[transition-state theory on rev-vdW-DF2//r2SCAN+rVV10] bare TiN(100), reaction WCl5 → WCl4* + Cl* at a full inhibitor layer of aniline (bound by aniline → C6H6N* + ½ H2; 4.5 per nm²), 1.78 nm² cell, gas at 10 Pa (remark: not checked against measurements; from a constrained structure, not a true saddle; its electronic state is in doubt; the adsorbed precursor is ionized, so this holds only at about one per cell; the top may be a constrained point on the way into the layer; with estimated vibrations): log10 of the first-order rate constant for reaction of the adsorbed species, in s⁻¹, at 400 °C = -0.1
[transition-state theory on rev-vdW-DF2//r2SCAN+rVV10] amorphous Al2O3 with 7.2 OH/nm², reaction O-H* + MoCl5 → O-MoCl4* + HCl at a full inhibitor layer of benzotriazole (bound by benzotriazole + OH* → C6H4N3* + H2O; 3.6 per nm²), 1.11 nm² cell, gas at 10 Pa (remark: not checked against measurements; a structure isn't fully relaxed; from a constrained structure, not a true saddle; one patch of a glass that a learned potential made; the slab has a lower form; with estimated vibrations): log10 of the first-order rate constant for reaction of the adsorbed species, in s⁻¹, at 400 °C = -19.1
[transition-state theory on optB88-vdW//r2SCAN+rVV10] bare W(110) surface, reaction [C2H3O2]* + MoO2Cl2 → Cl* + [C2H3O2]MoO2Cl* at a full inhibitor layer of acetic acid (bound by AcOH → C2H3O2* + ½ H2; 7.4 per nm²), 1.48 nm² cell, gas at 10 Pa (remark: not checked against measurements; an unconfirmed saddle; the adsorbed precursor is ionized, so this holds only at about one per cell; with estimated vibrations): log10 of the first-order rate constant for reaction of the adsorbed species, in s⁻¹, at 400 °C = -4.7
[transition-state theory on rev-vdW-DF2//r2SCAN+rVV10] bare Ru(0001) surface, reaction Hf(MeCp)2Me(OMe) → Hf(MeCp)2(OMe)* + Me* (Hf(MeCp)2Me(OMe) = methoxo(methyl)bis(methylcyclopentadienyl)hafnium) at a full inhibitor layer of 3-hexyne (bound by hexyne → C6H9* + ½ H2; 3.2 per nm²), less one molecule per cell,, 1.57 nm² cell, gas at 10 Pa (remark: not checked against measurements; an unconfirmed saddle; with estimated vibrations): log10 of the first-order rate constant for reaction of the adsorbed species, in s⁻¹, at 250 °C = -5.1
[transition-state theory on ωB97M-V//r2SCAN+rVV10] amorphous HfO2 with 6.7 OH/nm², reaction O-H* + HfCl4 → O-HfCl3* + HCl at a full inhibitor layer of butylamine (bound by BuNH2 + OH* → C4H10N* + H2O; 4.2 per nm²), 1.19 nm² cell, gas at 10 Pa (remark: not checked against measurements; from a constrained structure, not a true saddle; one patch of a glass that a learned potential made; the top may be a constrained point on the way into the layer; with estimated vibrations): log10 of the first-order rate constant for reaction of the adsorbed species, in s⁻¹, at 250 °C = 8.4
[transition-state theory on optB88-vdW//r2SCAN+rVV10] amorphous Ta2O5 with 4.7 OH/nm², reaction C5H13O2Si* + H2O → C5H14O3Si + H* at a full inhibitor layer of trimethoxy(propyl)silane (bound by Si(nPr)(OMe)3 + H* → SiC5H13O2* + CH4O; 1.6 per nm²), 1.27 nm² cell, gas at 10 Pa (remark: r2SCAN+rVV10 missed its lab check on layers' densities and losses; one patch of a glass that a learned potential made; other bonds change too; the slab has a lower form; with estimated vibrations): log10 of the first-order rate constant for reaction of the adsorbed species, in s⁻¹, at 250 °C = -11.5
[transition-state theory on rev-vdW-DF2//r2SCAN+rVV10] amorphous Si2N2O with 1.7 NH2, 3.4 OH and 3.4 NH per nm², reaction Hf(NMe2)4 → HfC8H24N4(H)* (in which the surface's O-H bond parts, with what it took from the surface in brackets; Hf(NMe2)4 = tetrakis(dimethylamido)hafnium), 1.18 nm² cell, gas at 10 Pa (remark: this method missed its lab check on sticking probabilities; crowded by its periodic images; from a constrained structure, not a true saddle; its edge-sharing tetrahedra may be unusually reactive; one patch of a glass that a learned potential made; the adsorbed molecule has a nearly broken bond; the slab has a lower form; with estimated vibrations): log10 of the first-order rate constant for reaction of the adsorbed species, in s⁻¹, at 250 °C = 11.0
[transition-state theory on ωB97M-V//r2SCAN+rVV10] Si0.5Ge0.5(100)-2×1 surface with one hydrogen atom bonded to each end of every dimer, reaction Si-H* + SiHCl3 → Si-Cl* + SiH2Cl2, 1.22 nm² cell, gas at 10 Pa (remark: r2SCAN+rVV10 missed its lab check on sticking probabilities; one random arrangement of the alloy; with estimated vibrations): log10 of the first-order rate constant for reaction of the adsorbed species, in s⁻¹, at 250 °C = -4.3
[transition-state theory on optB88-vdW//r2SCAN+rVV10] amorphous SiO2 dried to 1.4 free OH per nm², with strained Si atoms exposed, reaction GeCl4 → GeCl3* + Cl* (opening one of the surface's Si-O bonds), 1.45 nm² cell, gas at 10 Pa (remark: r2SCAN+rVV10 missed its lab check on sticking probabilities; one patch of a glass that a learned potential made; the slab has a lower form; with estimated vibrations): log10 of the first-order rate constant for reaction of the adsorbed species, in s⁻¹, at 250 °C = 6.1
[transition-state theory on ωB97M-V//r2SCAN+rVV10] amorphous Si3N4 surface with 4.3 NH2 nm⁻² and 4.3 NH nm⁻², reaction Mo(CO)6 → MoC6O6(NH2)* (in which the surface's Si-N bond parts, with what it took from the surface in brackets) at a full inhibitor layer of butylamine (bound by BuNH2 → C4H11N*; 1.7 per nm²), less one molecule per cell,, 1.16 nm² cell, gas at 10 Pa (remark: not checked against measurements; its edge-sharing tetrahedra may be unusually reactive; one patch of a glass that a learned potential made; the slab has a lower form; with estimated vibrations): log10 of the first-order rate constant for reaction of the adsorbed species, in s⁻¹, at 250 °C = -3.7
[transition-state theory on HSE06-D3(BJ)//r2SCAN+rVV10] amorphous TiO2 with 4.1 OH/nm², reaction Ru(tmm)(CO)3 → Ru(tmm)(CO)2* + CO (Ru(tmm)(CO)3 = tricarbonyl(trimethylenemethane)ruthenium) at a full inhibitor layer of 3-hexyne (bound by hexyne + H* → C6H11*; 2.7 per nm²), less one molecule per cell,, 1.46 nm² cell, gas at 10 Pa (remark: not checked against measurements; an unconfirmed saddle; one patch of a glass that a learned potential made; with estimated vibrations): log10 of the first-order rate constant for reaction of the adsorbed species, in s⁻¹, at 250 °C = -3.4
[transition-state theory on ωB97M-V//r2SCAN+rVV10] Si(110) slab with one H adsorbed on each Si atom of the top layer, reaction Si-H* + SiMe3(NMe2) → Si-NMe2* + SiHMe3 (SiMe3(NMe2) = (dimethylamino)trimethylsilane), 1.25 nm² cell, gas at 10 Pa (remark: r2SCAN+rVV10 missed its lab check on sticking probabilities; with estimated vibrations): log10 of the first-order rate constant for reaction of the adsorbed species, in s⁻¹, at 250 °C = -13.7
[transition-state theory on rev-vdW-DF2//r2SCAN+rVV10] amorphous WO3 with 4.1 OH per nm² (a model of tungsten's native oxide), reaction Ru(tmm)(CO)3 → C7H5O3Ru* + H* (by C-H scission; Ru(tmm)(CO)3 = tricarbonyl(trimethylenemethane)ruthenium), 1.46 nm² cell, gas at 10 Pa (remark: this method missed its lab check on sticking probabilities; one patch of a glass that a learned potential made; with estimated vibrations): log10 of the first-order rate constant for reaction of the adsorbed species, in s⁻¹, at 250 °C = -5.0
[transition-state theory on optB88-vdW//r2SCAN+rVV10] hydroxylated monoclinic ZrO2(-111) facet bearing 4.5 bridging OH groups per square nanometer, reaction O-H* + MoCl5 → O-MoCl4* + HCl at a full inhibitor layer of butanethiol (bound by BuSH + OH* → C4H9S* + H2O; 3.0 per nm²), less one molecule per cell,, 1.33 nm² cell, gas at 10 Pa (remark: not checked against measurements; from a constrained structure, not a true saddle; the true top may be higher; with estimated vibrations): log10 of the first-order rate constant for reaction of the adsorbed species, in s⁻¹, at 400 °C = 1.3
[transition-state theory on HSE06-D3(BJ)//r2SCAN+rVV10] wurtzite CoO(0001) with 5.7 bridging OH per nm² (a model of cobalt's native oxide), reaction [C2H3O2]* + Hf(NMe2)4 → NMe2* + [C2H3O2]Hf(NMe2)3* (Hf(NMe2)4 = tetrakis(dimethylamido)hafnium) at a full inhibitor layer of acetic acid (bound by AcOH + OH* → C2H3O2* + H2O; 5.7 per nm²), less one molecule per cell,, 1.40 nm² cell, gas at 10 Pa (remark: not checked against measurements; from a constrained structure, not a true saddle; other bonds change too; the top may be a constrained point on the way into the layer; with estimated vibrations): log10 of the first-order rate constant for reaction of the adsorbed species, in s⁻¹, at 250 °C = -15.1
[transition-state theory on HSE06-D3(BJ)//r2SCAN+rVV10] Cu2O(100) with 5.6 bridging OH per nm² (a model of copper's native oxide), reaction Mo(NMe2)4 → Mo(NMe2)3* + NMe2* (with further changes of bonds; Mo(NMe2)4 = tetrakis(dimethylamido)molybdenum), 1.43 nm² cell, gas at 10 Pa (remark: r2SCAN+rVV10 missed its lab check on sticking probabilities; a lower path may exist; its electronic state is in doubt; with estimated vibrations): log10 of the first-order rate constant for reaction of the adsorbed species, in s⁻¹, at 250 °C = 2.4